crystal, system, method, remark, result
gaseous neopentane, "C atom (bonded to 4 C), single molecule in vacuum", r²SCAN ΔSCF on r²SCAN+rVV10 geometries, -, carbon 1s ionisation energy referred to the vacuum level and calibrated against one measured line 290.69 eV; shift in C 1s core ionisation energy relative to carbon attached to 4 H in CH4 gas -0.15 eV; C 1s initial-state shift vs. C bound to 4 H in CH4(g) 0.89 eV; final-state relaxation contribution to the C 1s chemical shift from carbon bonded to 4 hydrogen atoms in the free CH4 molecule -1.04 eV
bare RuAl(110), "C atom (bonded to 3 H and Al; one of 2 alike) of intact adsorbed AlHMe2, coverage 1.00 per nm²", RPBE ΔSCF on r²SCAN+rVV10 geometries, "its lab check passed, but had no case like this; partly dissociated, with a bond stretched by over 18%; at best metastable, as a reacted form is lower", "C 1s core-level binding energy (CLBE, Fermi-level reference, aligned to one measured peak) 282.66 eV"